Crystal & Space group & Case & Method & Seebeck coefficient at 900 K (doping 1e+18 per cm³) [μV/K] & Seebeck coefficient at 900 K (doping 1e+19 per cm³) [μV/K] & Seebeck coefficient at 900 K (doping 1e+20 per cm³) [μV/K] \\
\hline
Cd$_{4}$Te$_{2}$SeS & #121 & negative charge carriers (e⁻) & r²SCAN + spin-orbit coupling & -354 & -180 & -66 \\